Computed values

clean (100) surface of germanium with p(2×2) ordering of buckled dimers, surface Ge atom (bonded to 3 Ge, and to Si of the adsorbate; 0.4 Å below the adsorbate-free surface's top heavy atom) beside intact adsorbed Si2Cl6, coverage 0.78 per nm² | r2SCAN+rVV10 (remark: at best metastable, as a reacted form is lower) | shortest Ge-Ge bond distance 2.45 angstrom | longest Ge–Ge bond length 2.51 angstrom | distance from surface Ge to the bonded Si atom of the adsorbate 2.42 angstrom
titanium impurity at a Σ13 (510)/[001] symmetric tilt grain boundary in face-centered cubic aluminum, substituting for Al, 2.46 solute atoms per nm² | PBEsol + Landauer transport (remark: the same calculation in r2SCAN missed its lab check on pure metals' clean boundaries; may not be converged) | segregation-induced change in GB specific resistance 0.231 fΩ m² | specific resistance 0.499 fΩ m² | average electron reflection coefficient 43.3 % | ballistic Landauer conductance per unit area 0.8679 ×10¹⁵ S/m²